Computed values

At the r²SCAN level, neutral Vac_{K} in tetragonal NaKS (space group P4/nmm, tetragonal) (24-atom cell, from the pure elements) shows a formation energy of 3.3 eV.
At the HSE level, neutral Ge_{Al} in trigonal Al3NiY3Ge2 (space group P31m, trigonal) (27-atom cell, from the pure elements) (remark: doubtful: it includes the strain energy of another functional's geometry) shows a formation energy of 0.3 eV.
According to HSE, neutral Vac_{Zn} in cubic SnZnCa (space group F-43m, cubic) (24-atom cell, from the pure elements) (remark: doubtful: it includes the strain energy of another functional's geometry) has a formation energy of 0.5 eV.
According to HSE, neutral Vac_{Sn} (site 2 of 2) in monoclinic GeSiCSn (space group Pm, monoclinic) (32-atom cell, from the pure elements) (remark: doubtful: it includes the strain energy of another functional's geometry) has a formation energy of 0.9 eV.
At the r²SCAN level, a neutral Ga vacancy (site 6 of 6) in Ga3AlAs4 (space group R3m) (48-atom cell, from the pure elements) (remark: doubtful) shows a formation energy of 3.9 eV.
At the r²SCAN level, neutral Vac_{Cd} (next to 1 Se and 3 Te) in trigonal Cd3MgSeTe3 (space group P3m1, trigonal) (32-atom cell, from the pure elements) (remark: doubtful) shows a formation energy of 3.0 eV.
According to optB88-vdW, neutral N_{i} in monoclinic AgAu2Ba8P (space group P2/m, monoclinic) (24-atom cell, from the pure elements) (remark: doubtful: it includes the strain energy of another functional's geometry) has a formation energy of -0.8 eV.
According to GGA-PBEsol, a neutral Zr vacancy in ZrAg2In (space group Fm-3m) (32-atom cell, from the pure elements) (remark: doubtful) has a formation energy of 0.7 eV.
At the GGA-PBEsol level, neutral Vac_{Ta} (site 2 of 2) in trigonal TiTa2C3 (space group P-3m1, trigonal) (48-atom cell, from the pure elements) shows a formation energy of 5.8 eV.
At the MACE-MPA-0 (machine-learned potential) level, neutral Vac_{O} (site 3 of 3) in orthorhombic Zr3HfO8 (space group C222, orthorhombic) (36-atom cell, from the pure elements) shows a formation energy of 5.8 eV.
According to vdW-DF, a neutral Ga vacancy in MgV2Ga4 (space group I4/mmm) (28-atom cell, from the pure elements) (remark: doubtful: it includes the strain energy of another functional's geometry) has a formation energy of 0.4 eV.
According to GGA-PBEsol, a neutral Mg-on-Zn antisite (site 1 of 3) in Mg3CdZn3O7 (space group R3m) (42-atom cell, from the pure elements) has a formation energy of -2.4 eV.
According to rev-vdW-DF2, neutral Pb_{Cd} (site 4 of 5) in monoclinic Cd5PbS3Te3 (space group Cm, monoclinic) (36-atom cell, from the pure elements) (remark: doubtful: it includes the strain energy of another functional's geometry) has a formation energy of 0.6 eV.
At the r²SCAN level, a neutral Sr vacancy in Sr3AlO (space group Pm-3m) (40-atom cell, from the pure elements) (remark: doubtful) shows a formation energy of 1.9 eV.
According to PET-OMat-S (machine-learned potential), a neutral Ni vacancy in Pd3NiSi4 (space group Pm) (32-atom cell, from the pure elements) has a formation energy of 1.7 eV.
At the PET-MAD-S 1.6 (machine-learned potential) level, neutral Vac_{Ta} in triclinic Ta2Ti8C5 (space group P-1, triclinic) (30-atom cell, from the pure elements) (remark: doubtful) shows a formation energy of 4.7 eV.
According to LDA, neutral C_{i} in tetragonal Al4Ag5 (space group I4/mmm, tetragonal) (27-atom cell, Al-rich) (remark: doubtful: it includes the strain energy of another functional's geometry) has a formation energy of 1.8 eV.
At the r²SCAN+SOC level, neutral Vac_{Zn} (site 1 of 3) in triclinic Zn3CdTe4 (space group P1, triclinic) (32-atom cell, from the pure elements) (remark: doubtful: it includes the strain energy of another functional's geometry) shows a formation energy of 2.4 eV.
According to SevenNet-0 (machine-learned potential), neutral O_{i} in tetragonal In5PdSc (space group P4/mmm, tetragonal) (28-atom cell, from the pure elements) has a formation energy of -2.8 eV.
At the PET-OMAD-S (machine-learned potential) level, a neutral H interstitial in Sr3PdGa3 (space group P-1) (28-atom cell, from the pure elements) shows a formation energy of -0.5 eV.
According to MACE-MPA-0 (machine-learned potential), neutral Vac_{N} (site 6 of 8) in monoclinic Ge3Si3N8 (space group Cc, monoclinic) (28-atom cell, from the pure elements) has a formation energy of 3.5 eV.
According to HSE, neutral Vac_{Pd} (site 2 of 3) in tetragonal InZn3Pd4La2 (space group P-4m2, tetragonal) (30-atom cell, from the pure elements) (remark: doubtful: it includes the strain energy of another functional's geometry) has a formation energy of 1.3 eV.
According to PET-OMat-S (machine-learned potential), neutral Vac_{La} in rhombohedral LaK2RbBr6 (space group R3, rhombohedral) (40-atom cell, from the pure elements) has a formation energy of 10.9 eV.
According to MACE-MPA-0 (machine-learned potential), neutral Cr_{Au} (site 2 of 3) in orthorhombic Au5Cr (space group Cmmm, orthorhombic) (24-atom cell, Au-rich) has a formation energy of 0.4 eV.
At the SevenNet-l3i5 (machine-learned potential) level, neutral O_{i} in cubic Ti3Si (space group Pm-3n, cubic) (32-atom cell, Si-rich) shows a formation energy of -3.9 eV.
At the MS-PBEl level, neutral Al_{i} in orthorhombic AlTi3C (space group Cmcm, orthorhombic) (30-atom cell, from the pure elements) (remark: doubtful: it includes the strain energy of another functional's geometry) shows a formation energy of 3.1 eV.
According to r²SCAN, neutral O_{i} in rhombohedral ZnIr3Y2 (space group R-3m, rhombohedral) (24-atom cell, from the pure elements) has a formation energy of -1.9 eV.
According to r²SCAN, a neutral S vacancy (site 1 of 6) in NaYP2S6 (space group P-1) (40-atom cell, from the pure elements) has a formation energy of 1.6 eV.
According to HSE, a neutral Nb-on-Bi antisite in BiNbO4 (space group I41/a) (24-atom cell, from the pure elements) (remark: doubtful: it includes the strain energy of another functional's geometry) has a formation energy of -1.3 eV.
According to rMS-RPBEl, neutral Vac_{In} in trigonal Ga3InN2As2 (space group P3m1, trigonal) (32-atom cell, from the pure elements) (remark: doubtful: it includes the strain energy of another functional's geometry) has a formation energy of -1.6 eV.
According to MACE-MPA-0 (machine-learned potential), neutral Al_{Ag} (site 4 of 4) in monoclinic AlAg2 (space group Cm, monoclinic) (36-atom cell, Al-rich) has a formation energy of 0.0 eV.
According to AM05, neutral Vac_{Al} (site 2 of 3) in monoclinic Al3Ni3PtCo (space group Pm, monoclinic) (24-atom cell, from the pure elements) (remark: doubtful: it includes the strain energy of another functional's geometry) has a formation energy of 3.3 eV.